According to PBEsol, TiTaO4 (space group Cmmm) (at 7.5 GPa) has a net spin moment of 0.03 μB per atom.
According to PBEsol, CrP2 (space group P6/mmm) (remark: not the ground state) has a net spin moment of 0.68 μB per atom.
According to PBE, Mn (space group Im-3m) (remark: not the ground state) has a net spin moment of 0.80 μB per atom.
According to r2SCAN, AgInCr4Se8 (space group F-43m) has a net spin moment of 0.86 μB per atom.
At the HSE03 level, PbFe2ZrO6 (space group R3) shows a net spin moment of 0.00 μB per atom.
According to r2SCAN, CoCuAl (space group P3m1) has a net spin moment of 0.47 μB per atom.
At the PBE level, rock-salt NiO (biaxially strained by +2% in the (001) plane) (remark: not the ground state) shows a net spin moment of 0.88 μB per atom.
At the PW91 level, rutile VO2 (space group P42/mnm) shows a net spin moment of 0.33 μB per atom.